DFT results

tetragonal IrMoV14 [P4/mmm, tetragonal]
functional: r²SCAN
DOS near E_F (about ±0.4 eV): 1.285 states/eV per atom